Simulation summary

crystal; case; method; Hirshfeld charge on the Cu in the first product [e]; H-H distance (new bond in the second product) [Å]; H-H Mayer bond order (new bond in the second product)
the gas-phase abstraction Cu(Me-amd) + H → Cu(CH3NC(CH2)NCH3) + H2; Me-amd: N,N'-dimethylacetamidinate; ωB97X-D3(BJ); 0.38; 0.76; 1.00